Calculated properties

a single Re adatom on Ir(111) by r2SCAN+rVV10 → distance to the nearest Ir atom (at its lowest site) 2.33 Å, height above the clean surface's outermost atom (at its lowest site) 1.69 Å, Bader charge (at its lowest site) 0.48 e, magnitude of its Hirshfeld spin moment (at its lowest site) 0.00 μB, energy in the hcp hollow less that in the fcc hollow -0.126 eV